At the r²SCAN level, PbInTi6 (space group Pm-3) shows a density of states within about 0.2 eV of the Fermi level of 1.504 states/eV per atom, a shear modulus (Hill average) of 45.42 GPa, a Young's modulus (Hill average) of 120.5 GPa, an elastic constant C11 of 211.4 GPa, an elastic constant C12 of 68.03 GPa and an elastic constant C44 of 33.17 GPa. At the GGA-PBEsol level, Hf2NbGe (space group P4/mmm) shows a density of states within about 0.2 eV of the Fermi level of 0.713 states/eV per atom, a mean Fermi velocity of 3.656 10⁵ m/s, a shear modulus (Hill average) of 54.79 GPa, a Young's modulus (Hill average) of 145.3 GPa, an elastic constant C11 of 187.9 GPa and an elastic constant C12 of 133.3 GPa.